Computed values

1. one F atom replacing one O atom in amorphous In-Ga oxide (In:Ga atomic ratio 1:1): DFT-HSE06 (remark: a learned potential made the glass; not checked against measurements; the sites that gave a value needn't be typical) standard deviation over sites of the Fermi level, counted upwards from the conduction band minimum, at which the ion takes two electrons and parts into a neutral O vacancy and a distant ion (charge +1) 0.23 eV
2. one F atom replacing one O atom in amorphous In-Ga oxide (In:Ga atomic ratio 3:1): HSE06 (relaxed in HSE06) (remark: a learned potential made the glass; not checked against measurements; the sites that gave a value needn't be typical; some of the neutral vacancies are shallow in r2SCAN, and may ionise in a larger cell) standard deviation over sites of the Fermi level, counted upwards from the conduction band minimum, at which the ion takes two electrons and parts into a neutral O vacancy and a distant ion (charge +1) 0.20 eV
3. F on O's site in amorphous In-Zn oxide (In:Zn = 1:1): HISS (remark: a learned potential made the glass; not checked against measurements; the sites that gave a value needn't be typical; some of the neutral vacancies are shallow in r2SCAN, and may ionise in a larger cell) standard deviation over sites of the Fermi level, counted upwards from the conduction band minimum, at which the ion takes two electrons and parts into a neutral O vacancy and a distant ion (charge +1) 0.27 eV